Calculated properties

Formula, Space group, Functional, States at the Fermi level [per eV per atom]
ZnAu4Sr, C2/m, r2SCAN, 0.32
GaIr3Ca2Ge4, P-4m2, r2SCAN, 0.52
InPdScLi, F-43m, r2SCAN, 0.71
WFeTe2, P3m1, r²SCAN+rVV10, 0.011
Ir5RhW2, Amm2, r2SCAN, 0.54
TiNiIrZn, F-43m, r2SCAN, 0.66
Zr3Cu4Al2, C2/m, r2SCAN, 0.70
LaAuZn, Pnma, r2SCAN, 0.50